Crystal	Space group	System	Theory	Remark	κL (300 K, defect mass perturbation only) [W/m·K]
4H-SiC	P63mc	Ga on C's site, 4H polytype, hexagonal (h) C site, charge +2, 3 unpaired electrons, no free-carrier scattering, 1e20 defects/cm³, averaged over directions	PBEsol (partly with r2SCAN force constants) + T-matrix and Boltzmann transport	the same calculation in r2SCAN missed its lab check on dopants that give free carriers; leaves out scattering by the defect's spin or reorientation; from a small supercell, whose images affect the defect strongly	198